a shorted capacitor of polar (Pca21) Hf0.5Zr0.5O2 (001) between ZrN(110) electrodes, 8 cation planes thick, ordered alloy, rock-salt ZrN strained to fit the film, abrupt single-domain model, polarization counted from cubic fluorite, at the interface that the polarization points away from by r²SCAN+rVV10 (remark: not checked against measurements; the electrode is strained by up to 6.4%; an electrode reconstructed; the film reconstructed here) -> areal density of contacts from the film's Hf to the electrode's Zr 8.8 per nm², shortest length of contacts from the film's Hf to the electrode's Zr 3.19 Å, mean length of contacts from the film's Hf to the electrode's Zr 3.71 Å